Simulation summary

When Li7Sn2 in Cmmm, No. 65 is calculated with LDA+SOC, the N(E) within ~0.4 eV of EF is 0.167 states/eV per atom.
When Ti in R-3m is calculated with DFT-PBEsol, the N(E) within ~0.4 eV of EF is 1.414 states/eV per atom and the total energy with respect to the P6/mmm structure is 38.64 meV atom⁻¹.
We ran DFT-r2SCAN on Sc4Ir7Co in C2/m and found that its N(E) within ~0.4 eV of EF is 0.771 states/eV per atom.
When TaW3Mo2N6 in P3m1, No. 156 is calculated with DFT-r2SCAN, the N(E) within ~0.4 eV of EF is 0.490 states/eV per atom.
We ran DFT-r2SCAN on Ni2PAs in Amm2, No. 38 and found that its N(E) within ~0.4 eV of EF is 0.461 states/eV per atom.
When ZrHfSi4 in C2/m, No. 12 is calculated with WC, the N(E) within ~0.4 eV of EF is 0.288 states/eV per atom.
When NbW2MoS8 in P-6m2, No. 187 is calculated with PBE+D3(BJ) (remark: doubtful), the N(E) within ~0.4 eV of EF is 0.186 states/eV per atom.
We ran DFT-PBE on YSc7N8 in Cmmm, No. 65 and found that its N(E) within ~0.4 eV of EF is 0.037 states/eV per atom.
When TiMoN in I-4m2, No. 119 is calculated with DFT-PBEsol, the N(E) within ~0.4 eV of EF is 0.600 states/eV per atom and the energy relative to the ordered Imma structure is 11.29 meV atom⁻¹.
We ran DFT-r2SCAN on Mn2AuIn in P4/mmm, No. 123 and found that its N(E) within ~0.4 eV of EF is 0.409 states/eV per atom and its maximum site-projected spin moment is 4.037 μ_B.
When ZnNi2O4 spinel (ISPIN = 1) is calculated with DFT-PBEsol (remark: doubtful), the N(E) within ~0.4 eV of EF is 0.831 states/eV per atom.
We ran DFT-PBEsol on Ta5N6 in P63/mcm, No. 193 ((10-10) plane strained biaxially by +4.5%, remaining dimensions unchanged) (remark: doubtful) and found that its N(E) within ~0.4 eV of EF is 0.297 states/eV per atom.
When HfNbTi2O8 in Cmm2 (+1.5% shear strain between [100] and [001]) is calculated with WC (remark: doubtful), the N(E) within ~0.4 eV of EF is 0.354 states/eV per atom and the spin polarization near EF is 27.76 %.
We ran LAK on Ag2Ga2SeS3 in P1 (P1 order with 50% unlike pairs) and found that its N(E) within ~0.4 eV of EF is 0.135 states/eV per atom.
When V2WMoS8 in P-6m2, No. 187 (+1% [1-100] uniaxial strain) is calculated with PBE+D3(BJ), the N(E) within ~0.4 eV of EF is 0.293 states/eV per atom, the spin polarization near EF is -20.50 %, the maximum site-projected spin moment is 0.618 μ_B, the E_strain is 1.042 meV atom⁻¹ and the uniaxial stress σ (positive in tension) is 1.962 GPa.
When Ag10Cu2Sn3Sb in Pm, No. 6 (+1.6% uniaxial deformation along [010], cell otherwise fixed) is calculated with DFT-r2SCAN, the N(E) within ~0.4 eV of EF is 0.252 states/eV per atom, the E_strain is 1.846 meV atom⁻¹ and the uniaxial stress σ (positive in tension) is 1.964 GPa.